compound, symmetry, case, method, remark, result, measured
InGa₅Al₂P₈, "Pm, no. 6", "neutral hydrogen interstitial (Hᵢ), 32-atom cell", HSE06, -, calculated widest gap near the Fermi level 1.592 eV; calculated gap between filled and empty levels 0.000 eV, -
In8Te2Se3S3, Cm, "sheet, 1 layer", MS1, doubtful, electron affinity 4.03 eV, -
Zn₂SiO₄-V, "Imma, no. 74", "cobalt substituting for zinc (Co_Zn) (site 2 of 3), 1 in 8", DD-r2SCANH, -, calculated widest gap near the Fermi level 5.272 eV; calculated gap between filled and empty levels 5.272 eV; net spin moment of the cell 3 μB; largest spin moment on one atom 2.769 μB, "undoped Zn2SiO4 (willemite, R-3): band gap 5.4 eV"
Mg₂HgZnSe₄(1 0 0) slab, "I4̄2m, no. 121", 11.9 Å film, HSE06, -, electron affinity 3.88 eV, -
Ta₃V₂C₅, -, "film, in (100) orientation,, about 9 Å thick ({211} on the underlying cubic axes)", PBEsol, -, work function 4.23 eV, -
Cd₂Zn₄S₃Se₃, "Pm, no. 6", "gold substituting for zinc (Au_Zn) (site 1 of 4), 1 in 8", HSE06, -, calculated widest gap near the Fermi level 1.501 eV; calculated gap between filled and empty levels 0.000 eV, -
PtCuZn₃(0 0 1) slab, "C2/c, no. 15", 8.7 Å film, PET-OMat-S (machine-learned potential), -, surface energy 0.93 J/m2, -
tetra-auricupride (AuCu), -, "scandium substituting for copper (Sc_Cu), 1 in 16", PBEsol, doubtful: it relaxed to a cell whose proportions differ from the given one's by over 8%, substitution energy -1.64 eV, -
BaPdRhGe₂, "I4̄m2, no. 119", "indium substituting for palladium (In_Pd), 1 in 5", PBEsol, -, density of states within about 0.4 eV of the Fermi level 0.641 states/eV per atom, -
Rh₄Ni, "C2/m, no. 12", -, r²SCAN, -, magnetic moment 0.23 μB/atom, -
PdAl₄Si, "I4₁/amd, no. 141", -, PBEsol, -, volume 17.3 Å³/atom, -
HfPdAs(101̄0) slab, "P6̄2m, no. 189", 11.5 Å film, r2SCAN+SOC, doubtful: it includes the strain energy of another functional's geometry, surface energy 1.55 J/m2, -
PtPd₄Ni₄, "I4/mmm, no. 139", -, HSE06, -, density of states within about 0.2 eV of the Fermi level 0.392 states/eV per atom; spin polarisation near the Fermi level -47.92 %; largest spin moment on one atom 1.187 μB, -
La₂RuNi₃Si₄, "P4̄m2, no. 115", "neutral lanthanum vacancy (V_La), 30-atom cell", HSE12s, -, density of states within about 0.4 eV of the Fermi level 0.328 states/eV per atom, -
Sc₂PdAu, "P4/mmm, no. 123", "neutral gold on the scandium site (Au_Sc), 32-atom cell", HSE06, -, density of states within about 0.4 eV of the Fermi level 0.507 states/eV per atom, -
Cu₃Si₂(101̄1) slab, "R3̄m, no. 166", 9.3 Å film, r²SCAN, -, surface energy 1.19 J/m2, -
NaMoO₃F(0 1 0) slab, "P2₁/m, no. 11", 3.7 Å film, HSE06@PBE, -, calculated smallest direct gap 5.722 eV, -
Ir₂AuZn₃(1 1 0) slab, "P4/mmm, no. 123", 8.7 Å film, PBEsol, -, density of states within about 0.2 eV of the Fermi level 0.578 states/eV per atom, -
In₄GaAs₃Sb₂(0 1 0) slab, "Cm, no. 8", 8.7 Å film, PBEsol+D3(BJ), -, electron affinity 3.77 eV, -
Zr₆CoIn₂, "P6̄2m, no. 189", -, HSE06, -, elastic constant C33 181.4 GPa; elastic constant C44 56.62 GPa; Poisson's ratio (Hill average) 0.287, -
ScZr4N5, I4/m, -, HSE06, -, calculated band gap 0.00 eV, -
VNi₂Zn(1 1 0) slab, "P4/mmm, no. 123", 7.2 Å film, PET-OMat-S (machine-learned potential), -, surface energy 2.21 J/m2, -
ordered TiSi₀.₅Ge₁.₅, "C2, no. 5", -, PBEsol, -, volume 15.1 Å³/atom, -
MgMnF₄, "P2₁/c, no. 14", "bromine substituting for fluorine (Br_F) (next to 1 Mg and 2 Mn), 1 in 24", r2SCAN+rVV10, -, net spin moment of the cell 0.000 μB; largest spin moment on one atom 4.455 μB, -
Ca₂Pt₃PdZn₄, "P4̄m2, no. 115", "gold substituting for zinc (Au_Zn) (site 2 of 3), 1 in 16", HSE06, doubtful: it includes the strain energy of another functional's geometry, substitution energy 0.63 eV, -
Ta₃Cu₂, "I4/mmm, no. 139", -, r2SCAN+SOC, -, density of states within about 0.4 eV of the Fermi level 0.536 states/eV per atom, -
CuH3NCl, I213, "neutral Cl vacancy, 48-atom cell, from the pure elements", PBEsol, -, formation energy 3.90 eV, -
SrMgGa₄(101̄0) slab, "P6/mmm, no. 191", 11.8 Å film, r²SCAN, -, surface energy 0.81 J/m2, -
Sc₄Ru₃Si, "P4/mmm, no. 123", "neutral ruthenium on the silicon site (Ru_Si), 32-atom cell", r2SCAN+D3(BJ)-ATM, -, density of states within about 0.4 eV of the Fermi level 0.537 states/eV per atom, -
CdSnAs2, P-4m2, "neutral As-on-Sn antisite, 32-atom cell, from the pure elements", HSE06, doubtful: it includes the strain energy of another functional's geometry, formation energy 1.35 eV, -
Sn₂InSbSe₅, "P2₁, no. 4", -, r2SCAN+rVV10, -, calculated widest gap near the Fermi level 0.953 eV; calculated gap between filled and empty levels 0.953 eV, -
Ba₄Sr₄Cu₃AgSb₄, "P4̄3m, no. 215", -, PBEsol, -, formation energy -0.56 eV/atom, -